Calculations on a sheet of Sn2SiGeSe8 with GGA-PBE yield a mixing energy relative to isostructural SnGeSe4 and SnSiSe4 sheets of -0.689 meV atom⁻¹.